DFT results

Calculations on Al5As2P3 [R3m] with LAK yield a calculated E_g (direct) of 3.024 eV.
Calculations on hafnium tin selenide (HfSn2Se6) [C2/m] with r2SCAN+D3(BJ) yield a cell volume per atom of 26 Å³ per atom.
Calculations on intermetallic Nb11Os [Immm] with MACE-MPA-0 (machine-learned potential) (remark: without LO-TO splitting) yield a top zone-centre optical mode of 231 cm⁻¹.
Calculations on Cs2ZnCl2Br2 [I4/mmm] with GGA-PBEsol (remark: doubtful) yield a directional harmonic mean hole mass ⟨1/m_h*⟩⁻¹ of 2.383 m₀.